Calculated properties

PBEsol ΔSCF on r2SCAN+rVV10 geometries predicts that a surface W atom (bonded to 10 W, and to C and Al of the adsorbate; 0.1 Å above the adsorbate-free surface's top heavy atom) beside intact adsorbed AlMe2Cl on clean W(110) (adsorption density 0.88 nm⁻²) (remark: its lab check passed, but had no case like this; at best metastable, as a reacted form is lower) has a W 4f7/2 core-level binding energy relative to EF (calibrated against one experimental peak) of 31.32 eV and a ΔBE(W 4f7/2) vs. the substrate peak of -0.07 eV.